Crystal & Space group & Functional & Calculated widest gap near the Fermi level [eV] & Calculated gap between filled and empty levels [eV] \\
\hline
GaAl$_3$Sb$_4$ & #38 & DFT (r2SCAN) & 0.817 & 0.817 \\